Simulation summary

Task: estimate the HSE result for the (010) face of WCrO4 (space group Cmmm, No. 65) (13.4 Å thick) (remark: not the ground state).
Answer: calculated energy band gap 0.00 eV

Q: What does HSE give for TaCo2Al5 (space group I4/mmm, No. 139)?
A: The calculated energy band gap is 0.00 eV.

Q: What does HISS give for a sheet of CrAlSe3 (space group P21/m) (2 layers)?
A: The calculated energy band gap is 1.94 eV.

Q: What does r2SCAN+D3(BJ) give for the (100) surface of RbLiZnO2 (space group I-4m2) (5.2 Å film)?
A: The calculated energy band gap is 1.32 eV.